When a shorted capacitor of monoclinic (P21/c) ZrO2 (001) between O-ended RuO2(100) electrodes (8 cation planes thick, clamped to the polar phase's lattice, twofold axis a along the polar phase's long axis, rutile RuO2 strained to fit the film, abrupt single-domain model) is calculated with r2SCAN+rVV10 (remark: not checked against measurements), the lower principal strain of the electrode to fit the film (positive if tensile) is -3.5 % and the higher principal strain of the electrode to fit the film (positive if tensile) is -0.8 %.